Simulation summary

Meep, on r²SCAN predicts that NiAs-type SnIr has a contrast of the reticle's dense line/space pattern of 92.8 % and a mask-induced best-focus difference between two pitches of 8.6 nm. Meep, on r²SCAN+rVV10 gives Al5Se8 in F-43m a contrast of the reticle's dense line/space pattern of 96.8 % and a mask-induced best-focus difference between two pitches of 5.1 nm. Meep, on r²SCAN predicts that SrOsIrSi2 in I-4m2 has a contrast of the reticle's dense line/space pattern of 97.2 % and a mask-induced best-focus difference between two pitches of 5.3 nm. Meep, on r²SCAN+rVV10 predicts that Sn2AgAs3 in Cc has a contrast of the reticle's dense line/space pattern of 92.5 % and a mask-induced best-focus difference between two pitches of 11.1 nm.